Computed values

AlCl3 adsorbed on the α-cristobalite SiO2 (101) surface (4.9 single silanols nm⁻²) (0.61 intact molecules per nm²) was studied in r2SCAN+rVV10, where its shortest bond from adsorbate Al to surface O equals 1.87 Å, its shortest O-H···Cl hydrogen bond length, from surface H to acceptor Cl equals 2.30 Å and its largest Al-Cl bond length change upon adsorption equals 0.077 Å.